Calculated properties

Compound; Case; Theory; Remark; Result
hydroxylated (-111) face of monoclinic-phase HfO₂ bearing 2.3 terminal and 2.3 bridging OH groups per square nanometer; "surface O atom (bonded to Hf, and to Zr of the adsorbate; accepting an H bond from O; level with the adsorbate-free surface's top heavy atom) beside the adsorbed product of the step O-Zr(NMe2)3* + H2O → O-Zr(NMe2)2(OH)* + HNMe2 (earlier: Zr(NMe2)4 binds at O-H and loses NMe2 as HNMe2), surface concentration Γ = 0.76 nm⁻²"; HSE06 ΔSCF on r2SCAN+rVV10 geometries; "its lab check passed, but had no case like this; the product may have lower forms"; "O 1s core ionization energy (relative to the vacuum level of the surface with no adsorbate, calibrated using one experimental peak) 534.90 eV; O 1s BE shift from the substrate signal -0.29 eV"
α-cristobalite SiO₂(101) surface with 4.9 single silanol groups per nm²; "O atom (in C6H15O6Si; bonded to C and Si; accepting an H bond from O; one of 3 alike) of the adsorbed product of the step O-Si(OEt)3* + O3 → O-Si(OEt)2(OCHMe-OOOH)* (earlier: Si(OEt)4 binds at O-H and loses OEt as EtOH), surface concentration Γ = 0.61 nm⁻²"; HSE06 ΔSCF on r2SCAN+rVV10 geometries; "its lab check passed, but had no case like this; the product may have lower forms"; "O 1s core ionization energy (relative to the vacuum level of the surface with no adsorbate, calibrated using one experimental peak) 538.39 eV; O 1s BE shift from the substrate signal 0.44 eV"
amorphous SiO₂ film with TiN(001) top and bottom electrodes and 1.7 × 10¹⁴ cm⁻² of extra oxygen; "O atom (bonded to 1 Si at 1.61 Å and 1 Ti at 1.89 Å with an angle of 116°; 4.2 Å from the defect's centre; 1.9 Å into the amorphous SiO2 from the electrode's outer plane) at La on Si's site (2.9 Å into the amorphous SiO2 from the electrode's outer plane) in a stack"; LAK ΔSCF on r2SCAN geometries; "atoms' shifts narrowly missed their lab check; one small model of the interface; atoms move off their sites; the oxide's binding energies are probably too high"; O 1s BE (vs. EF, calibrated to one measured line) 530.23 eV
fluorinated w-ZnO(10-10), 11.9 F nm⁻²; "O atom (in C5H7O2; bonded to C, and to 2 Zn of the surface) of reacted acetylacetone (enol) (split into C5H7O2 (on Zn) and H (on O)), surface concentration Γ = 0.75 nm⁻²"; r2SCAN ΔSCF on r2SCAN+rVV10 geometries; "its lab check passed, but had no case like this; the surface is metastable, as it has a lower form; other products may be lower"; "O 1s core ionization energy (relative to the vacuum level of the surface with no adsorbate, calibrated using one experimental peak) 538.10 eV; O 1s BE shift from the substrate signal 0.93 eV; O 1s CLS in the initial-state approximation, relative to the substrate peak 0.06 eV; O 1s XPS shift due to final-state effects, measured from the substrate's own peak 0.87 eV"
hydroxylated hexagonal La2O3(0001), with 10.0 OH per nm²; "surface O atom (bonded to H and 2 La, and to Al of the adsorbate; donating an H bond to O; 0.1 Å above the adsorbate-free surface's top heavy atom) beside the adsorbed product of the step O-H* + AlMe2(OiPr) → O-AlMe(OiPr)* + CH4, coverage 0.83 per nm²"; PBEsol ΔSCF on r2SCAN+rVV10 geometries; "its lab check passed, but had no case like this; one of several forms of this termination; the surface is metastable, as it has a lower form; the product may have lower forms; a little less sure, as it converged slowly"; O 1s core ionization energy (relative to the vacuum level of the surface with no adsorbate, calibrated using one experimental peak) 535.16 eV
anatase TiO₂(001) hydroxylated to 4.7 terminal OH groups/nm²; "surface O atom (bonded to H and Ti, and to Al of the adsorbate; donating an H bond to O; level with the adsorbate-free surface's top heavy atom) beside intact adsorbed AlCl3, surface concentration Γ = 0.78 nm⁻²"; HSE06 ΔSCF on r2SCAN+rVV10 geometries; "its lab check passed, but had no case like this; the real surface's full reconstruction is left out"; "O 1s core ionization energy (relative to the vacuum level of the surface with no adsorbate, calibrated using one experimental peak) 537.33 eV; O 1s BE shift from the substrate signal 1.57 eV"
clean monoclinic ZrO₂(-111) slab; "surface O atom (bonded to 2 Zr, and to Ta of the adsorbate; 0.1 Å above the adsorbate-free surface's top heavy atom) beside intact adsorbed Ta(NMe2)5, surface concentration Γ = 0.75 nm⁻²"; HSE06 ΔSCF on r2SCAN+rVV10 geometries; "its lab check passed, but had no case like this; partly dissociated, with a bond stretched by over 18%"; "O 1s core ionization energy (relative to the vacuum level of the surface with no adsorbate, calibrated using one experimental peak) 534.98 eV; O 1s BE shift from the substrate signal -0.19 eV"
hydroxylated β-Ga₂O₃(010) (5.8 terminal OH/nm², 5.8 bridging OH/nm²); "O atom (in C4H10GaO; bonded to C and Ga, and to Ga of the surface; accepting an H bond from O) of the adsorbed product of the step O-GaEt2* + N2O → O-GaEt(OEt)* + N2 (earlier: GaEt3 binds at O-H and loses Et as C2H6), surface concentration Γ = 0.73 nm⁻²"; PBEsol ΔSCF on r2SCAN+rVV10 geometries; "its lab check passed, but had no case like this; the product may have lower forms"; "O 1s core ionization energy (relative to the vacuum level of the surface with no adsorbate, calibrated using one experimental peak) 536.93 eV; O 1s BE shift from the substrate signal 1.16 eV"
p(2×2) asymmetric-dimer phase of clean Si₀.₅Ge₀.₅(100); O atom (bonded to H and C, and to Si of the surface) of intact adsorbed EtOH, surface concentration Γ = 0.82 nm⁻²; r2SCAN ΔSCF on r2SCAN+rVV10 geometries; one random arrangement of the alloy; O 1s core ionization energy (relative to the vacuum level of the surface with no adsorbate, calibrated using one experimental peak) 539.60 eV
beta-Si₃N₄ (0001) (clean surface); "O atom (in C5MoO5; bonded to C, and to Si of the surface; O-C 1.27 Å, O-surface Si 1.84 Å) of reacted Mo(CO)6 (split into C5MoO5 (on N and Si) and CO (on N and Si)), surface concentration Γ = 0.67 nm⁻²"; PBEsol ΔSCF on r2SCAN+rVV10 geometries; "its lab check passed, but had no case like this; the surface is metastable, as it has a lower form; other products may be lower"; O 1s core ionization energy (relative to the vacuum level of the surface with no adsorbate, calibrated using one experimental peak) 538.38 eV
clean W(110); "O atom (bonded to C and Si, and to W of the surface; one of 2 alike) of intact adsorbed Si(OEt)4, surface concentration Γ = 0.88 nm⁻²"; r2SCAN ΔSCF on r2SCAN+rVV10 geometries; "its lab check passed, but had no case like this; partly dissociated, with a bond stretched by over 18%; at best metastable, as a reacted form is lower"; O 1s binding energy (referenced to the Fermi level, calibrated to one measured line) 532.17 eV
o-phase Hf₀.₅Zr₀.₅O₂ with W(001) top and bottom electrodes and 6.0 added O per nm²; "O atom (bonded to 1 Si at 1.65 Å, 2 Hf at 2.35 to 2.54 Å and 1 Zr at 2.40 Å; bonded to the added Si; 4.1 Å into the orthorhombic Hf0.5Zr0.5O2 from the electrode's outer plane that the polarization points towards) at Si on Zr's site (3.5 Å into the orthorhombic Hf0.5Zr0.5O2 from the electrode's outer plane that the polarization points towards) in a stack"; r2SCAN ΔSCF; "atoms' shifts narrowly missed their lab check; one small model of the interface; the stack has a lower, rebuilt form; atoms move off their sites; the oxide's binding energies are probably too high"; O 1s BE (vs. EF, calibrated to one measured line) 532.40 eV